Computed values

| Crystal | System | Functional | Remark | Log10 of the Eyring rate per bond in s⁻¹ (80 °C, 1 mol/L of etchant) |
|---|---|---|---|---|
| the aqueous cleavage of the Ti-N bond of Ti(OH)3-NHTi(OH)3 (a cluster model of the oxidised surface of a nitride of Ti) by NH3 | 3 further explicit waters, etchant at 1 mol/L, a path on which the metal first binds the new group | LC-ωPBE-D3(BJ)/SMD//B3LYP-D4 | this method missed its lab check; the change with temperature is unreliable; the metal has fewer neighbors than in many solids, so may react far more easily than its film; the metal may hold too few waters; ωB97M-V's barriers on metals are below measured ones; forms with a further bridge, which can be much lower, were left out | 5.8 |